Computed values

When ordered BaMgAuSi0.5Ge1.5 (C2, No. 5) is calculated with r²SCAN, the electronic density of states near the Fermi level (within about 0.4 eV) is 0.268 states/eV per atom and the energy relative to the composition-weighted average of BaMgAuSi2 and BaMgAuGe2 in their I-4m2 forms is -3.158 meV per atom. When platinum substituting for rhodium in Rh2PdSb (I4/mmm, No. 139) (substitution level 1/16) is calculated with HSE, the electronic density of states near the Fermi level (within about 0.4 eV) is 0.596 states/eV per atom.